Calculated properties

Compound	Symmetry	Case	experimental value	Method	Remark	Result
FeCo$_3$Si$_4$	R3, no. 146	-	-	SevenNet-l3i5 (machine-learned potential)	-	average volume per atom 11 Å3/atom
CdCuO$_2$	R3m, no. 160	[0001] axis strained uniaxially by -0.5%	-	WC	doubtful	strain energy E$_s$ 0.153 meV/atom; uniaxial tensile stress (negative in compression) -0.488 GPa
La$_2$TaSbO$_8$	Cm, no. 8	(010) in-plane biaxial strain of -1%	-	DFT-r2SCAN	doubtful	direction-averaged hole mass m$_h$ (harmonic mean) 2.613 m_e
hcp Sc	-	-	-	DFT-PBEsol	-	near-Fermi-level density of states (DOS, window half-width ≈ 0.2 eV) 2.018 states/eV per atom; average v$_F$ 2.287 10⁵ m/s
PtTe$_2$	-	2D form	-	HSE06@PBE	-	calculated direct band gap 1.374 eV
Pb$_2$HfSnO$_6$	C2/m, no. 12	-	-	SevenNet-0+D3(BJ) (machine-learned potential)	-	average volume per atom 14 Å3/atom
SnSi$_3$C$_4$	Amm2, no. 38	[100] axis strained uniaxially by -1.6%	-	DFT-PBE	-	direction-averaged hole mass m$_h$ (harmonic mean) 0.469 m_e
HfTi$_3$O$_8$	C222, no. 21	-	-	PET-OMAD-S (machine-learned potential)	-	average volume per atom 12 Å3/atom
Ba2SnTiO6	P4/mmm	+1% uniaxial strain along [100]	-	DFT-PBE	-	strain energy E$_s$ 0.872 meV/atom; uniaxial tensile stress (negative in compression) 1.957 GPa
MgCoPtO$_4$	Imma, no. 74	-	-	PBE+U	-	net magnetic moment μ 0.0 μB per atom
nitratine (NaNO$_3$)	-	(0001) in-plane biaxial strain of +2.4%	unstrained NaNO3 (nitratine, R-3c): refractive index 1.5 (at 589 nm, mean refractive index); unstrained NaNO3 (nitratite, R-3c): size of the birefringence 0.251 (at 589 nm, uniaxial negative)	DFT (LDA)	-	mean electronic dielectric constant ε$_∞$ 2.302; zero-frequency electronic refractive index (directional average) 1.517; birefringence n$_∥$ − n$_⊥$ relative to the optic axis -0.232
BaMnPAs	I4/mmm, no. 139	(110) in-plane biaxial strain of -0.8%	-	PET-OMat-S (machine-learned potential)	-	strain energy E$_s$ 1.150 meV/atom; mean in-plane stress σ$_∥$ (positive = tensile) -1.086 GPa
B$_{12}$PbSn	P4/mmm, no. 123	pressure: 6 GPa	-	DFT-PBE	-	lattice parameter a 4.160 Å; c lattice constant 8.319 Å; volumetric mass density 5.256 g/cm^3; mean nearest-neighbour (NN) spacing 1.877 Å; distance from boron to the closest atom in its first coordination shell 1.673 Å; maximum distance from B to its first-shell neighbors 1.756 Å
NiCdPb$_8$	C222, no. 21	-	-	PET-OMat-S (machine-learned potential)	-	lowest ω$_{opt}$(Γ) (< 0 if imaginary) 19.88 1/cm
MgCd$_2$ZnO$_4$	Pm, no. 6	[001] axis strained uniaxially by +3%	-	HSE06@PBE	-	calculated direct band gap 2.024 eV
HfO$_2$	P4$_2$/nmc, no. 137	(001) in-plane biaxial strain of -0.8%	-	DFT-PBEsol	-	strain energy E$_s$ 2.927 meV/atom; mean in-plane stress σ$_∥$ (positive = tensile) -5.079 GPa
TaAl$_5$	R$\bar{3}$c, no. 167	[0001] axis strained uniaxially by +0.75%	-	DFT-PBE	-	calculated E$_{gap}$ 0.0 eV
PbSi$_3$Ge$_4$	P3m1, no. 156	(0001) in-plane biaxial strain of -4.5%	-	MACE-MPA-0 (machine-learned potential)	-	strain energy E$_s$ 34.39 meV/atom; mean in-plane stress σ$_∥$ (positive = tensile) -5.052 GPa
Pb$_2$TiSnO$_6$	Pmm2, no. 25	(100) in-plane biaxial strain of -0.75%	-	DFT-PBE	-	average volume per atom 14 Å3/atom
Hg$_2$SeTe	P3m1, no. 156	under uniaxial strain of +3% in the [11$\bar{2}$0] direction, other dimensions fixed	-	Stillinger-Weber (force field)	without LO-TO splitting	highest phonon wavenumber at q = 0 (without LO–TO splitting) 200 1/cm
PdNi$_3$Sn$_4$	Pm, no. 6	(100) in-plane biaxial strain of +1%	-	DFT-PBEsol	-	maximum distance from Sn to its first-shell neighbors 2.805 Å; relative change in the (100) interplanar spacing -1.299 %
Li$_2$GaAlO$_4$	C2/m, no. 12	(001) in-plane biaxial strain of +3%	-	DFT (LDA)	-	strain energy E$_s$ 11.32 meV/atom; mean in-plane stress σ$_∥$ (positive = tensile) 7.498 GPa
cubic SrTiO3	Pm-3m	+4.5% biaxial strain in the (001) plane, other dimensions held	-	r2SCAN+D3(BJ)	-	strain energy E$_s$ 60.87 meV/atom; mean in-plane stress σ$_∥$ (positive = tensile) 16.29 GPa
Hf$_3$Al$_3$C$_5$	P6$_3$/mmc, no. 194	(0001) in-plane biaxial strain of +1%	-	CHGNet 0.3.0 (machine-learned potential)	-	average volume per atom 12 Å3/atom
PtSe$_2$	-	2D form	-	DFT-r2SCAN	without LO-TO splitting	highest phonon wavenumber at q = 0 (without LO–TO splitting) 232 1/cm
Ba$_2$HgFeS$_4$	P4/mmm, no. 123	(110) in-plane biaxial strain of +1%	-	DFT-PBE	-	calculated E$_{gap}$ 0.0 eV
V2SeS	C2/m	-	-	DFT-PBEsol	-	lattice parameter a 13.48 Å; length of lattice vector b 3.212 Å; c lattice constant 5.700 Å; volumetric mass density 6.301 g/cm^3; mean nearest-neighbour (NN) spacing 2.357 Å; conventional unit-cell parameter β 114.5 deg
NaSb$_2$NbO$_6$	P4mm, no. 99	pressure: 1 GPa	-	optB86b-vdW	-	direction-averaged hole mass m$_h$ (harmonic mean) 1.097 m_e
SiGe	P3m1	at 4 GPa	Si0.5Ge0.5 (alloy, amorphous): optical gap 1.43 eV (film, hydrogenated a-Si,Ge:H, about 50 at.% Ge, magnetron sputtered, Tauc plot)	DFT-HSE06	doubtful: the k-points may have missed a band edge, or a crossing of bands	calculated E$_{gap}$ 0.8 eV
YScSn	I4/mmm, no. 139	-	-	PET-OMat-S (machine-learned potential)	-	bulk modulus B$_0$ 61 GPa
FeCoSi$_4$	R$\bar{3}$m, no. 166	pressure: 5 GPa	-	DFT-PBEsol	-	near-Fermi-level density of states (DOS, window half-width ≈ 0.2 eV) 0.568 states/eV per atom
W$_4$S$_3$Se$_5$	P3m1, no. 156	-	-	DFT (LDA)	-	direction-averaged hole mass m$_h$ (harmonic mean) 0.842 m_e